{"compound": "Cd4 Hg2 S1 Se5", "space_group": "P3m1", "system": "point defect V_{Cd}[0] (site 4 of 4), 36-atom host supercell, chemical potentials taken from the elemental phases", "method": "vdW-DF-cx", "remark": "doubtful: it includes the strain energy of another functional's geometry", "defect formation enthalpy ΔHf [eV]": 3.37}
{"compound": "Ga2Al3As3Sb2", "space_group": "Cm", "system": "neutral Sb vacancy (next to 4 Al), 30-atom cell, from the pure elements", "method": "DFT-r2SCAN", "remark": "doubtful: it includes the strain energy of another functional's geometry", "defect formation enthalpy ΔHf [eV]": 3.25}
{"compound": "H4 Li2 Pt1", "space_group": "I4/mmm", "system": "point defect V_{Pt}[0], 28-atom host supercell, chemical potentials taken from the elemental phases", "method": "DFT-PBE", "remark": "doubtful: it includes the strain energy of another functional's geometry", "defect formation enthalpy ΔHf [eV]": 2.65}
{"compound": "In3Ga2AlP6", "space_group": "P3m1", "system": "neutral Ga interstitial, 36-atom cell, from the pure elements", "method": "PBE+D2", "remark": "doubtful: it includes the strain energy of another functional's geometry", "defect formation enthalpy ΔHf [eV]": 3.03}
{"compound": "Ba1 Hf3 O9 Sr2", "space_group": "P4/mmm", "system": "point defect Ba_{Sr}[0], 30-atom host supercell, chemical potentials taken from the elemental phases", "method": "PET-OMat-S (machine-learned potential)", "defect formation enthalpy ΔHf [eV]": 0.00}
{"compound": "Sc1 Te1", "space_group": "P6_3/mmc", "system": "point defect V_{Te}[0] (site 2 of 2), 32-atom cell, Te-rich growth conditions", "method": "DFT-r2SCAN", "defect formation enthalpy ΔHf [eV]": 3.85}
{"compound": "Si2N2O", "space_group": "Cmc21", "system": "neutral N vacancy, 30-atom cell, from the pure elements", "method": "PBE+D3", "remark": "doubtful: it includes the strain energy of another functional's geometry", "defect formation enthalpy ΔHf [eV]": 5.55}
{"compound": "Ir3 La1", "space_group": "C2/m", "system": "point defect C_{i}[0], 36-atom cell, Ir-rich growth conditions", "method": "DFT-r2SCAN", "remark": "doubtful: it includes the strain energy of another functional's geometry", "defect formation enthalpy ΔHf [eV]": 2.08}